First-principles data

At the MACE-MPA-0 (machine-learned potential) level, orthorhombic IrRu2NbO8 (Imm2) shows a lowest optical phonon at the zone centre (negative if imaginary) of 83.16 cm⁻¹.